Computed values

When LiTlI$_2$ (lithium thallium iodide) (Cmcm, #63) is calculated with WC, the orientationally averaged effective hole mass (harmonic average) is 0.524 mₑ.